crystal  space group  case  functional  electron conductivity effective mass at 600 K and a carrier concentration of 10¹⁹ cm⁻³ [m0]  power factor S²σ at optimal electron doping at 600 K for a relaxation time of 10 fs [μW/(cm K²)]  best-axis power factor S²σ at optimal electron doping at 600 K for a relaxation time of 10 fs [μW/(cm K²)]  transport effective mass at a hole density of 10¹⁹ cm⁻³ and 600 K [m0]  power factor S²σ at optimal hole doping at 600 K for a relaxation time of 10 fs [μW/(cm K²)]  doping-optimized p-type power factor along the most favorable axis at 600 K for a 10 fs scattering time [μW/(cm K²)]
KSn  I4$_{1}$/acd  temperature: 600, doping: 19  r2SCAN with spin-orbit coupling  0.85  33.0  46.9  1.27  10.8  15.3
BaGa$_{2}$As$_{2}$  P2/m  temperature: 600, doping: 19  r2SCAN with spin-orbit coupling  0.29  23.0  53.4  0.29  6.7  11.1